First-principles data

compound; space group; theory; result
monoclinic CaCrNpO6; C2/c; r2SCAN; "electron density of states mass 6.6 m_e; effective density of conduction states at 300 K 4.3e+20 per cm³; distance to the next conduction band of its spin 0.00 eV; distance to the conduction bottom of the other spin 1.10 eV; hole mass 3.5 m_e; hole density of states mass 1.9 m_e"
hexagonal Na2OsO4; P-62m; r2SCAN; "electron density of states mass 13 m_e; effective density of conduction states at 300 K 1.2e+21 per cm³; distance to the next conduction band 0.00 eV; hole mass 1.5 m_e; hole density of states mass 10 m_e; effective density of valence states at 300 K 8.3e+20 per cm³"
orthorhombic KCaBr3; Pnma; r2SCAN+rVV10; "electron density of states mass 0.36 m_e; effective density of conduction states at 300 K 5.4e+18 per cm³; distance to the next conduction band 0.27 eV; hole mass 3.9 m_e; hole density of states mass 4.1 m_e; effective density of valence states at 300 K 2.1e+20 per cm³"
orthorhombic Cs3TlTe4; Immm; r2SCAN+rVV10; "electron density of states mass 1.5 m_e; effective density of conduction states at 300 K 4.6e+19 per cm³; distance to the next conduction band 1.16 eV; hole mass 2.2 m_e; hole density of states mass 6.9 m_e; effective density of valence states at 300 K 4.6e+20 per cm³"
RbUF5; P21/c; r2SCAN+U; "electron density of states mass 17 m_e; effective density of conduction states at 300 K 1.8e+21 per cm³; distance to the next conduction band of its spin 0.00 eV; distance to the conduction bottom of the other spin 0.93 eV; hole mass 27 m_e; hole density of states mass 13 m_e"
hexagonal Cs6CdS4; P63mc; r2SCAN+rVV10; "electron density of states mass 0.44 m_e; effective density of conduction states at 300 K 7.4e+18 per cm³; distance to the next conduction band 0.76 eV; hole mass 3.8 m_e; hole density of states mass 2.8 m_e; effective density of valence states at 300 K 1.2e+20 per cm³"
trigonal WMo2Te2Se4; P3m1; r2SCAN+rVV10; "electron density of states mass 1.6 m_e; effective density of conduction states at 300 K 4.9e+19 per cm³; distance to the next conduction band 0.26 eV; hole mass 1.1 m_e; hole density of states mass 3.1 m_e; effective density of valence states at 300 K 1.4e+20 per cm³"
Ba2In2Se5; Pbca; r2SCAN+rVV10; "electron density of states mass 0.28 m_e; effective density of conduction states at 300 K 3.8e+18 per cm³; distance to the next conduction band 0.32 eV; hole mass 0.99 m_e; hole density of states mass 1.2 m_e; effective density of valence states at 300 K 3.2e+19 per cm³"